First-principles data

| Compound | Symmetry | Case | Theory | Result |
|---|---|---|---|---|
| Hf2ZnIn | P4/mmm | (110) surface, 6.4 Å film | HISS | electronic DOS in a window of about ±0.2 eV centered on the Fermi energy 0.697 states/eV per atom |
| Au3Al2 | Pnma | (100) surface, 17.9 Å film | LDA | electronic DOS in a window of about ±0.2 eV centered on the Fermi energy 0.325 states/eV per atom |
| CaLaS2 | P4/mmm, no. 123 | - | r2SCAN | electronic DOS in a window of about ±0.2 eV centered on the Fermi energy 0.307 states/eV per atom; mean Fermi speed 7.499 10⁵ m/s |
| (010)-oriented TiCoP surface | Pnma, no. 62 | thickness t = 7.0 Å | r2SCAN | electronic DOS in a window of about ±0.2 eV centered on the Fermi energy 0.827 states/eV per atom |